We ran DFT-PBEsol on monoclinic CoPt3Ni2 [C2/m] (remark: without LO-TO splitting) and found that its highest zone-center phonon frequency is 253 cm⁻¹.
When La2Mn2CGe2 [C2/m] is calculated with MACE-MPA-0 (machine-learned potential) (remark: without LO-TO splitting), the highest zone-center phonon frequency is 646 cm⁻¹.
When hexagonal Ni7Cu2 [P-62m] is calculated with EAM (force field) (remark: without LO-TO splitting), the highest zone-center phonon frequency is 280 cm⁻¹.
We ran PET-OMat-S (machine-learned potential) on orthorhombic AuSnInSe3 [Cmcm] (remark: without LO-TO splitting) and found that its highest zone-center phonon frequency is 217 cm⁻¹.
We ran DFT-PBEsol on orthorhombic SrCa5Zn6 [Cmmm] (remark: without LO-TO splitting) and found that its highest zone-center phonon frequency is 197 cm⁻¹.
When WMoAl2 [P4mm] is calculated with DFT-PBEsol (remark: without LO-TO splitting), the highest zone-center phonon frequency is 363 cm⁻¹.
We ran DFT-PBEsol on Ba5Mg [C2/m] (remark: without LO-TO splitting) and found that its highest zone-center phonon frequency is 158 cm⁻¹.
When hexagonal HfV2B6 [P6/mmm] is calculated with DFT-PBEsol (remark: without LO-TO splitting), the highest zone-center phonon frequency is 996 cm⁻¹.
When tetragonal Ti4NbCo5 [P4/mmm] is calculated with DFT-r2SCAN (remark: doubtful; without LO-TO splitting), the highest zone-center phonon frequency is 329 cm⁻¹.
We ran EAM (force field) on orthorhombic MoCoNi2 [Cmcm] (remark: doubtful: it relaxed to a cell whose proportions differ from the given one's by over 8%; without LO-TO splitting) and found that its highest zone-center phonon frequency is 311 cm⁻¹.
We ran DFT-PBEsol on monoclinic HfTiMo2N4 [C2/m] (remark: without LO-TO splitting) and found that its highest zone-center phonon frequency is 613 cm⁻¹.
When tetragonal Zr2Ag3 [P4/nmm] is calculated with PET-OMat-S (machine-learned potential) (remark: without LO-TO splitting), the highest zone-center phonon frequency is 214 cm⁻¹.
When hexagonal Ti4NiGaN2 [P-6m2] is calculated with DFT-PBEsol (remark: without LO-TO splitting), the highest zone-center phonon frequency is 605 cm⁻¹.
We ran DFT-PBEsol on Hg5Se3Te2 [Imm2] (remark: without LO-TO splitting) and found that its highest zone-center phonon frequency is 169 cm⁻¹.
We ran PET-OMat-S (machine-learned potential) on Sc2FeAg [P4/mmm] (remark: without LO-TO splitting) and found that its highest zone-center phonon frequency is 278 cm⁻¹.
We ran DFT-PBEsol on tetragonal TaV5W4 [P4/mmm] (remark: without LO-TO splitting) and found that its highest zone-center phonon frequency is 320 cm⁻¹.
We ran MACE-MPA-0 (machine-learned potential) on FeAuSb4 [P21/c] (remark: without LO-TO splitting) and found that its highest zone-center phonon frequency is 225 cm⁻¹.
We ran rVV10 on monoclinic ordered ZrS1.5Se0.5 [C2/m] (remark: without LO-TO splitting) and found that its highest zone-center phonon frequency is 311 cm⁻¹.
When trigonal BaZn2Bi2 [P-3m1] is calculated with DFT-PBEsol (remark: without LO-TO splitting), the highest zone-center phonon frequency is 144 cm⁻¹.
We ran SevenNet-l3i5 (machine-learned potential) on Ca2CuAl3 [P63/mmc] (remark: without LO-TO splitting) and found that its highest zone-center phonon frequency is 279 cm⁻¹.
We ran SevenNet-l3i5 (machine-learned potential) on hexagonal SrTiSn3 [P63/mmc] (remark: without LO-TO splitting) and found that its highest zone-center phonon frequency is 226 cm⁻¹.
We ran DFT-PBEsol on tetragonal ScFeAl2 [P4/mmm] (remark: doubtful: it relaxed to a cell whose proportions differ from the given one's by over 8%; without LO-TO splitting) and found that its highest zone-center phonon frequency is 379 cm⁻¹.
When trigonal LaAuAsH [P3m1] is calculated with DFT-PBEsol (remark: without LO-TO splitting), the highest zone-center phonon frequency is 1262 cm⁻¹.
When tetragonal MoRu2Si [P4/mmm] is calculated with DFT-PBEsol (remark: without LO-TO splitting), the highest zone-center phonon frequency is 356 cm⁻¹.